DFT results

formula; space group; case; theory; result
Mg3Cd3Zn2O8; P4mm; -; MACE-MPA-0 (machine-learned potential); bulk modulus K 136 GPa
Ni₂In₃; P-3m1; uniaxially strained by -1.6% along [11-20]; DFT (PBEsol); "density of states N(E) averaged over approximately EF ± 0.2 eV 0.328 states/eV per atom; strain energy 1.605 meV/atom; uniaxial stress (tension positive) -1.961 GPa"
Cs₂CaS₂; Ibam; -; LMBJ; directionally averaged hole effective mass (harmonic mean) 1.633 m_0
B2 IrAl; -; -2.25% axial strain along [001] at fixed cross-section; DFT (PBEsol); frequency of the lowest Γ-point optical mode (negative values denote imaginary frequencies) 307.4 1/cm